| formula | system | method | remark | result |
|---|---|---|---|---|
| isolated Y atom on pristine W2N(001) (tetragonal, prototype β-Mo2N) | - | r2SCAN+rVV10 | this method missed its lab check on metal adatoms; the slab's magnetism may be an artefact; the surface is metastable, as it has a lower form | atomic adsorption energy with respect to the isolated atom (negative means binding) -5.252 eV |
| polar o-phase (Pca21) Hf0.5Zr0.5O2 (100) film with 6 layers of metal ions and vacuum on both sides | polar axis c, Hf and Zr in alternate planes, 1×2 cell, bare, doped with 1 Ba for Hf and 1 O vacancy per 51 Å² cell, dopants in the middle layers | PBEsol on r2SCAN+rVV10 geometries | not checked against measurements | ΔE_sol per Ba, B1 BaO → m-HfO2 1.287 eV per Ba |
| amorphous multicomponent oxide with In, Ga and Zn cations in a mole ratio of 2:3:1 | In atom (neighbours O at 1.99, 2.09, 2.13, 2.32 and 2.36 Å; nearest metal Zn at 3.10 Å; 4.96 Å from the defect) at an O vacancy with one H 2.3 Å away (charge 0; as H on metal; the missing O was bonded to 2 Ga and 1 Zn; the metals nearest to the vacant site are Ga at 1.6 Å, Zn at 2.6 Å, Ga at 2.9 Å, Zn at 3.4 Å and Ga at 3.4 Å) | LAK on r2SCAN geometries | a learned potential made the glass; this form is never the stable one in HSE06 | local s spin magnetization inside the PAW sphere 0.001 electrons; spin-up minus spin-down p occupancy of the atom's PAW sphere 0.000 electrons; local d spin magnetization in the PAW sphere 0.000 electrons |
| α-cristobalite SiO2(101) with a single-silanol density of 4.9 nm⁻² | band of the Si-O stretch of OH bonded to Si (mixed with the motion of the slab's own bonds; bend of OH bonded to Si; 2 modes per cell) at the reacting site before the step O-SiMe3* + ZnEt2 → O-ZnEt* + SiMe3Et (earlier: SiMe3(NMe2) binds at O-H and loses NMe2 as HNMe2), 1.6 nm² cell | PBEsol | - | average length of the stretching bonds 1.634 Å |
| sellaite (F2Mg) | iridium incorporated on the magnesium sublattice (Ir_Mg) | G0W0 from r2SCAN + r2SCAN relaxation energies | spin-orbit coupling matters here, and is left out; less sure for a partly filled d or f shell; the host's gap may be too narrow; not converged with the cell's size; not checked against measurements | ε(+/0) − E_v 7.09 eV |
| orthorhombic Hf0.5Zr0.5O2(100)/amorphous SiO2 stack | added Cl atom (bonded to 1 O at 1.67 Å and 1 Zr at 3.13 Å with an angle of 105°; 0.5 Å into the amorphous SiO2 from the interface) at an O vacancy with added Cl (charge +3; 0.5 Å into the amorphous SiO2 from the interface) in a stack | HSE06 | one small model of the interface; the alloy is an ordered stand-in | IAO-derived net atomic charge q(Cl) in the ground state 0.39 e |
| indium gallium oxide (amorphous, 1 In per 5 Ga) | In atom (with a share of the trapped electrons; neighbours O at 2.15, 2.20, 2.33 and 2.34 Å; nearest metal Ga at 2.62 Å; 2.82 Å from the defect) at interstitial H (charge -1; as a hydroxyl; nearest metals Ga at 2.3 Å, Ga at 2.7 Å, Ga at 2.7 Å, Ga at 2.7 Å and In at 2.8 Å) | HSE06 on r2SCAN geometries | such values missed their lab check, which had only other elements; a learned potential made the glass; metals trap two of the electrons, and in HSE06 such forms are almost never as stable as charge +1; includes a lasting rearrangement of the glass | ¹¹⁵In quadrupole coupling C_Q (eQV_zz/h) -506 MHz; EFG tensor asymmetry 0.20 |
| elementary step H2O* + Cl* ⟶ HCl* + OH* on Cl-precovered Mo(110) at 5.3 Cl per nm² | 1.12 nm² cell | rev-vdW-DF2 | not checked against measurements; the layer rearranges into a higher form than its reference, and a lower one may exist; an adsorbed state may be short-lived | reaction energy for separately adsorbed reactants and products 0.83 eV |
| Be at the Cu/β-Si3N4 coincidence phase boundary, (111) plane of Cu against (0001) plane of β-Si3N4 | one solute atom per 0.50 nm², matched at 9:1 surface cells, rotated by 0°, Si3N4 strained by -0.3% and -0.3% | PBEsol | not checked against measurements; an idealized interface, with no sites tried inside the Si3N4 | min E_seg vs. substitutional solute in bulk Cu (E_seg < 0: segregation favored) -0.50 eV |
| bare, unpassivated (10-10) GaN | surface Ga atom (bonded to 4 N, and to Al of the adsorbate; 1.1 Å below the adsorbate-free surface's top heavy atom) beside reacted AlMe2Cl (split into CH3AlCl (on Ga and N) and CH3 (on Ga)), coverage 1.01 per nm² | PBEsol ΔSCF on r2SCAN+rVV10 geometries | its lab check passed, but had no case like this; other products may be lower | E_B(Ga 2p3/2) − E_B(substrate Ga 2p3/2) 0.22 eV |
| gaseous TeH(NEt2) | name: (diethylamido)hydridotellurium | ωB97M-V without VV10//ωB97X-D3(BJ) | not checked against measurements | mean static electronic polarisability 14.9 Å3 |
| pristine GaP(110) | reaction H2S(g) → SH* + H* (dissociative adsorption; SH goes to the Ga atom and H to the P atom) at two bonded surface atoms (bare Ga and bare P), 1.25 nm² cell | r2SCAN+rVV10 | charges from the smooth valence density | TS Bader charge summed over the atoms from the gas -0.20 e; q_Bader of the atoms that came from the gas, with the products adsorbed -0.88 e |